Q: What does r2SCAN give for Mn2Ti3Si3 [P63/mcm, no. 193]?
A: The maximum atomic magnetic moment μ_max is 2.22 μB, the μ_0M is 0.36 T, the absolute DOS spin polarization at E_F is 13 % and the FM stabilisation energy against the most favourable competing order is 7 meV per magnetic atom.

Task: estimate the HSE06 result for Mo5Bi2O18 [C2, no. 5].
Answer: calculated lowest direct bandgap 3.36 eV and calculated E_g^SOC 3.39 eV

Task: estimate the revTPSS result for CaMg4Zn [P-6m2].
Answer: density 2.32 g/cc and DOS at E_F 0.54 per eV per atom

Q: What does r2SCAN give for the (11-20) surface of Ti7WRu6 [R-3]?
A: The surface energy is 2.90 J/m2.